According to rMS-RPBEl, Ba2SrCa [F-43m] (remark: doubtful) has a ⟨vF⟩ of 2.023 10⁵ m/s.
According to DFT-PBEsol, NbTa₂VC₂ [Pm, No. 6] has a calculated E_gap of 0.00 eV.
According to DFT-PBEsol, In₂NP [P3m1, No. 156] has a lowest optical-branch frequency at the BZ center (negative for an imaginary mode) of 39.57 cm^-1.
At the DFT-PBEsol level, LaGaTe2 [Pmc21] (remark: doubtful) shows a mean electronic dielectric constant ε∞ of 17.07 and an orientationally averaged refractive index in the long-wavelength limit of 4.131.